r2SCAN run on Cu4ScY3 in P4/mmm, #123 finished: dNN(Sc–Cu) = 2.80 Å, dNN(Y–Cu) = 2.97 Å
r2SCAN run on Ta10Ge6C in P-31m, #162 finished: dNN(Ta–C) = 2.24 Å, nearest-neighbour Ta–Ta distance = 2.64 Å, dNN(Ta–Ge) = 2.65 Å
r2SCAN+rVV10 run on AgEu2Te4 in P-4m2, #115 finished: dNN(Ag–Te) = 2.79 Å, nearest-neighbour Te–Te distance = 3.15 Å, dNN(Eu–Te) = 3.30 Å
r2SCAN run on Ga2Au3Rb in Pnma, #62 finished: dNN(Au–Ga) = 2.57 Å, dNN(Rb–Au) = 3.51 Å
r2SCAN+rVV10 run on BiSBr in Pnma, #62 finished: dNN(Bi–S) = 2.66 Å, dNN(Bi–Br) = 3.03 Å
r2SCAN+rVV10 run on CuRhMg2Ba4 in P-6m2, #187 finished: dNN(Mg–Cu) = 2.68 Å, dNN(Mg–Rh) = 2.68 Å, dNN(Ba–Mg) = 3.43 Å, dNN(Ba–Rh) = 3.43 Å
r2SCAN run on Rb2Pa(BO3)2 in R-3m finished: dNN(B–O) = 1.38 Å, dNN(Pa–O) = 2.27 Å, dNN(Rb–O) = 2.96 Å
r2SCAN run on PtNa6Ge2 in R-3m, #166 finished: dNN(Pt–Ge) = 2.38 Å, dNN(Na–Ge) = 2.96 Å, dNN(Na–Pt) = 3.08 Å
r2SCAN run on La2RhGe6 in P-3m1 finished: dNN(Rh–Ge) = 2.54 Å, dNN(La–Ge) = 3.18 Å
r2SCAN+rVV10 run on BiSn4Te3 in I4/mmm finished: dNN(Bi–Sn) = 3.14 Å, dNN(Sn–Te) = 3.14 Å
r2SCAN run on Zn8Y in I4/mmm, #139 finished: nearest-neighbour Zn–Zn distance = 2.57 Å, dNN(Y–Zn) = 2.92 Å
r2SCAN run on ZnNi4Y in Cmmm, #65 finished: nearest-neighbour Ni–Ni distance = 2.42 Å, dNN(Ni–Zn) = 2.45 Å, dNN(Y–Ni) = 2.75 Å
r2SCAN run on Al16Rh3 in Ccce, #68 finished: dNN(Rh–Al) = 2.42 Å
r2SCAN run on Ir2RhNi2 in C2/m, #12 finished: nearest-neighbour Ir–Ir distance = 2.56 Å, dNN(Ni–Ir) = 2.58 Å, dNN(Ni–Rh) = 2.61 Å
r2SCAN run on Cs2PbZr3O8 in R3m finished: dNN(Zr–O) = 2.03 Å, dNN(Pb–O) = 2.22 Å, dNN(Cs–O) = 2.81 Å
r2SCAN run on AlSr3 in Cmcm, #63 finished: dNN(Sr–Al) = 3.38 Å
r2SCAN run on In6LaBa in Pmm2, #25 finished: nearest-neighbour In–In distance = 3.10 Å, dNN(La–In) = 3.41 Å, dNN(Ba–In) = 3.54 Å
r2SCAN+rVV10 run on Tl5AsS4 in C2/m, #12 finished: dNN(As–S) = 2.61 Å, dNN(Tl–S) = 2.82 Å
r2SCAN run on Zn3RuNb2 in P63/mmc, #194 finished: nearest-neighbour Zn–Zn distance = 2.43 Å, dNN(Ru–Zn) = 2.57 Å, dNN(Nb–Ru) = 2.89 Å
r2SCAN run on GaMgTm in P-62m, #189 finished: dNN(Mg–Ga) = 2.76 Å, dNN(Tm–Ga) = 3.05 Å
r2SCAN run on GaP in P42/mnm, #136 finished: dNN(Ga–P) = 2.34 Å
r2SCAN run on Pt2YbSi in Pnma, #62 finished: dNN(Pt–Si) = 2.46 Å, dNN(Yb–Si) = 2.93 Å
r2SCAN run on Ho4Na5Si4O16F in I-4, #82 finished: dNN(Si–O) = 1.62 Å, dNN(Ho–O) = 2.24 Å, dNN(Na–O) = 2.32 Å, dNN(Ho–F) = 2.48 Å
r2SCAN run on Au4YGe2 in Cmmm, #65 finished: nearest-neighbour Ge–Ge distance = 2.41 Å, dNN(Au–Ge) = 2.52 Å, dNN(Y–Au) = 3.26 Å